Simulation summary

optB88-vdW//rev-vdW-DF2 predicts that the reaction Al(dmap)(CH3)* → Al(dmap)* + CH3* on Al/Ni-terminated NiAl(110) (dmap: 1-dimethylamino-2-propoxide) (remark: this method puts whole depositions too far uphill) has a reaction energy with each species adsorbed separately of 0.97 eV.

rev-vdW-DF2 predicts that the reaction Ti(N(CH3)2)(Cp)* → Ti(N(CH3)2)* + (Cp)* on N/Ti-terminated TiN(100) (remark: this method puts whole depositions too far uphill) has a reaction energy with each species adsorbed separately of 2.09 eV.

RPBE//r2SCAN+rVV10 gives the reaction SiPh(OMe)3 → SiPh(OMe)2* + OMe* (SiPh(OMe)3 = trimethoxy(phenyl)silane) on Mo(110) (clean surface) (surface cell area 1.12 nm²) (remark: not checked against measurements) a reaction energy from the separated reactants to the adsorbed products, with the surface annealed of -1.62 eV.

DFT (PBEsol) predicts that a monolayer of GeS isostructural with SnS (nonpolar phase at the polar phase's lattice constants, under -2% biaxial strain) (remark: not checked against measurements) has an E_tot w.r.t. the polar form of 61.13 meV per 4-atom cell.

optB88-vdW//r2SCAN+rVV10 predicts that MoO2Cl2 adsorbed on a full inhibitor layer of dichlorodimethylsilane (bound by SiMe2Cl2 → SiC2H6* + 2 Cl*; 2.0 per nm²) on W(110) (clean surface) (surface cell area 1.48 nm²) (remark: not checked against measurements; the inhibitors move aside, over an unknown barrier) has an adsorption energy of the intact molecule, negative when bound of -2.67 eV.

HSE06 + transition-state theory with r2SCAN prefactors predicts that an O vacancy in amorphous In-Zn oxide (In:Zn = 1:1) (162-atom sample no. 3) (remark: a learned potential made the glass; not checked against measurements) has an Arrhenius Ea of defect diffusivity D, charge +2, 100–400 °C of 0.89 eV and a common logarithm of the pre-exponential diffusion constant D₀ in cm² s⁻¹, charge state +2, 100 to 400 °C of -3.4.

B2GP-PLYP-D3(BJ)//ωB97X-D3(BJ) gives the gas-phase dissociative electron attachment e⁻ + IrCp(CO)(NH3) → Ir(CO)(NH3) + Cp⁻ (remark: not checked against measurements) a thermochemical threshold at 0 K of 1.30 eV.

RPBE//rev-vdW-DF2 predicts that SiH3CH2CHCH2* → CH2CHCH2* + SiH3* on Si-terminated NiSi2(111) has an activation energy (Ea) relative to the adsorbed reactant state of 1.26 eV and an apparent activation barrier, referenced to the gas-phase reactant of 1.01 eV.

RPBE on rescaled r2SCAN geometries predicts that an unsupported (111) film with a thickness of 3.07 nm, made of cubic cobalt disilicide in Fm-3m (30 atomic planes, both surfaces ending in Si 0.77 Å above the adjacent Co plane as cut, ordered O overlayer adsorbed on the upper surface at a coverage of 8.2 atoms nm⁻²) has a density of states at the Fermi energy per conductor atom of 0.412 states/(eV atom).

rev-vdW-DF2//r2SCAN+rVV10 gives the reaction O-H* + Ru(EtCp)(NC4H4) → O-Ru(EtCp)* + pyrrole (Ru(EtCp)(NC4H4) = (ethylcyclopentadienyl)(pyrrolyl)ruthenium) on Cu2O(100) with 5.6 bridging OH per nm² (a model of copper's native oxide) (1.43 nm² cell) (remark: r2SCAN+rVV10 missed its lab check on barriers; a higher saddle may lie on the way) an activation energy Ea referenced to the adsorbed state of 1.37 eV and a transition-state energy referenced to the reactants at infinite separation of 0.41 eV.

harmonic transition-state theory on rev-vdW-DF2 gives breakdown of CH3C(C)C(C)(CH3)O already adsorbed on ruthenium (0001) into CH3C(C)C(CH3)O* and adsorbed C (remark: this method missed its lab check on barriers) a log10 k_fwd (s⁻¹) at 200 °C of 5.7, a log10 k_fwd (s⁻¹) at 300 °C of 7.1, a log10 k_fwd (s⁻¹) at 400 °C of 8.1 and a lg(k_rev/s⁻¹) at 300 °C, site-normalised, unit coverages of 1.1.

r2SCAN meta-GGA predicts that the C54 TiSi2(001) / about 5 Å of melt-quenched TaN / C54 TiSi2(001) junction (mean of 3 small samples, listed from the bottom up, close-packed rows parallel, with a the shortest axis and c the longest) (remark: this method missed its lab check; a learned potential made the glass; the film is partly ordered; the film has reacted with the leads; the parted faces rebuild) has a relaxed work of separation at the weakest rigid cut of 3.07 J/m^2.